Calculated properties

monoclinic SbGa₃Se₄Te₂ (No. 8); hybrid DFT (HSE06); density ρ: 4.921 g/cc; average nearest-neighbor distance ⟨d_NN⟩: 2.460 Å; unit-cell parameter a: 13.53 Å; cell length b: 3.986 Å; cell parameter along the c axis: 13.20 Å; conventional unit cell angle β: 121.2 °
Co2NiIn2 (R3m); DFT (r2SCAN); density ρ: 9.071 g/cc; average nearest-neighbor distance ⟨d_NN⟩: 2.584 Å; unit-cell parameter a: 4.312 Å; cell parameter along the c axis: 13.85 Å; ⟨d_NN⟩ (In site, 14-fold coordination): 2.867 Å